Computed values

With DD-RSH-CAM, we obtain for a copper interstitial (Cuᵢ) in o'-P₂O₅ (remark: further charges may be stable) a (+2/+1) charge transition level above the VBM of 4.42 eV, a (+2/+1) charge transition level below the CBM of 5.81 eV, a (+1/−1) charge transition level above the VBM of 6.98 eV and a (+1/−1) charge transition level below the CBM of 3.25 eV.